Calculated properties

crystal; space group; case; theory; remark; result
rhombohedral CaHfO3 (calcium hafnate); R-3; electrons; r2SCAN with spin–orbit coupling; -; "absolute Seebeck coefficient S(T = 300 K) at doping level N = 1e+18 cm⁻³ -459 μV/K; absolute Seebeck coefficient S(T = 300 K) at doping level N = 1e+19 cm⁻³ -274 μV/K; absolute Seebeck coefficient S(T = 300 K) at doping level N = 1e+20 cm⁻³ -173 μV/K; absolute Seebeck coefficient S(T = 300 K) at doping level N = 1e+21 cm⁻³ -137 μV/K"
monoclinic SnGe(PO4)2; C2/m; electrons; r2SCAN with spin–orbit coupling; -; "absolute Seebeck coefficient S(T = 300 K) at doping level N = 1e+18 cm⁻³ -446 μV/K; absolute Seebeck coefficient S(T = 300 K) at doping level N = 1e+19 cm⁻³ -257 μV/K; absolute Seebeck coefficient S(T = 300 K) at doping level N = 1e+20 cm⁻³ -142 μV/K; absolute Seebeck coefficient S(T = 300 K) at doping level N = 1e+21 cm⁻³ -99 μV/K"
tetragonal ordered InSb0.5P0.5; I-42d; electrons; HSE06 with spin–orbit coupling; -; "absolute Seebeck coefficient S(T = 300 K) at doping level N = 1e+18 cm⁻³ -136 μV/K; absolute Seebeck coefficient S(T = 300 K) at doping level N = 1e+19 cm⁻³ -42 μV/K"
trigonal CaVSbO6; P-31c; holes; r2SCAN with spin–orbit coupling; -; "absolute Seebeck coefficient S(T = 300 K) at doping level N = 1e+18 cm⁻³ 796 μV/K; absolute Seebeck coefficient S(T = 300 K) at doping level N = 1e+19 cm⁻³ 598 μV/K; absolute Seebeck coefficient S(T = 300 K) at doping level N = 1e+20 cm⁻³ 400 μV/K; absolute Seebeck coefficient S(T = 300 K) at doping level N = 1e+21 cm⁻³ 200 μV/K"
LiInO2; I41/amd; holes; HSE06 with spin–orbit coupling; -; "absolute Seebeck coefficient S(T = 300 K) at doping level N = 1e+18 cm⁻³ 669 μV/K; absolute Seebeck coefficient S(T = 300 K) at doping level N = 1e+19 cm⁻³ 470 μV/K; absolute Seebeck coefficient S(T = 300 K) at doping level N = 1e+20 cm⁻³ 273 μV/K; absolute Seebeck coefficient S(T = 300 K) at doping level N = 1e+21 cm⁻³ 87 μV/K"
Rb2(OH)Br; P21/m; electrons; r2SCAN with spin–orbit coupling; -; "absolute Seebeck coefficient S(T = 300 K) at doping level N = 1e+18 cm⁻³ -377 μV/K; absolute Seebeck coefficient S(T = 300 K) at doping level N = 1e+19 cm⁻³ -189 μV/K; absolute Seebeck coefficient S(T = 300 K) at doping level N = 1e+20 cm⁻³ -56 μV/K"
monoclinic Cs2UO2Cl4 (cesium uranyl chloride); C2/m; electrons; HSE06 with spin–orbit coupling; The electrons are so heavy that they may hop rather than move in bands, which the calculation assumes; "absolute Seebeck coefficient S(T = 300 K) at doping level N = 1e+18 cm⁻³ -766 μV/K; absolute Seebeck coefficient S(T = 300 K) at doping level N = 1e+19 cm⁻³ -568 μV/K; absolute Seebeck coefficient S(T = 300 K) at doping level N = 1e+20 cm⁻³ -368 μV/K; absolute Seebeck coefficient S(T = 300 K) at doping level N = 1e+21 cm⁻³ -161 μV/K"
BaWTeO5F2; P21/c; electrons; r2SCAN with spin–orbit coupling; The electrons are so heavy that they may hop rather than move in bands, which the calculation assumes; "absolute Seebeck coefficient S(T = 300 K) at doping level N = 1e+18 cm⁻³ -682 μV/K; absolute Seebeck coefficient S(T = 300 K) at doping level N = 1e+19 cm⁻³ -484 μV/K; absolute Seebeck coefficient S(T = 300 K) at doping level N = 1e+20 cm⁻³ -285 μV/K; absolute Seebeck coefficient S(T = 300 K) at doping level N = 1e+21 cm⁻³ -78 μV/K"
monoclinic BiCdO2Cl; P21/m; electrons; r2SCAN with spin–orbit coupling; -; "absolute Seebeck coefficient S(T = 300 K) at doping level N = 1e+18 cm⁻³ -505 μV/K; absolute Seebeck coefficient S(T = 300 K) at doping level N = 1e+19 cm⁻³ -312 μV/K; absolute Seebeck coefficient S(T = 300 K) at doping level N = 1e+20 cm⁻³ -149 μV/K; absolute Seebeck coefficient S(T = 300 K) at doping level N = 1e+21 cm⁻³ -43 μV/K"
rhombohedral Ag3MoO3F3; R3; electrons; HSE06 with spin–orbit coupling; -; "absolute Seebeck coefficient S(T = 300 K) at doping level N = 1e+18 cm⁻³ -611 μV/K; absolute Seebeck coefficient S(T = 300 K) at doping level N = 1e+19 cm⁻³ -413 μV/K; absolute Seebeck coefficient S(T = 300 K) at doping level N = 1e+20 cm⁻³ -218 μV/K; absolute Seebeck coefficient S(T = 300 K) at doping level N = 1e+21 cm⁻³ -51 μV/K"
triclinic Ag3Cu3P2S8; P1; electrons; HSE06 with spin–orbit coupling; -; "absolute Seebeck coefficient S(T = 300 K) at doping level N = 1e+18 cm⁻³ -320 μV/K; absolute Seebeck coefficient S(T = 300 K) at doping level N = 1e+19 cm⁻³ -142 μV/K; absolute Seebeck coefficient S(T = 300 K) at doping level N = 1e+20 cm⁻³ -44 μV/K; absolute Seebeck coefficient S(T = 300 K) at doping level N = 1e+21 cm⁻³ -45 μV/K"
tetragonal MgCdSi2P4; I-4; electrons; HSE06 with spin–orbit coupling; -; "absolute Seebeck coefficient S(T = 300 K) at doping level N = 1e+18 cm⁻³ -371 μV/K; absolute Seebeck coefficient S(T = 300 K) at doping level N = 1e+19 cm⁻³ -183 μV/K; absolute Seebeck coefficient S(T = 300 K) at doping level N = 1e+20 cm⁻³ -57 μV/K"